Computed values

[MACE-MPA-0 (machine-learned potential)] trigonal GePbC2 (P3m1) (remark: doubtful: it includes the strain energy of another functional's geometry): formation enthalpy = 1.22 eV per atom
[DFT-PBEsol] tetragonal intermetallic AgIn4 (I4/mmm): formation enthalpy = 0.00 eV per atom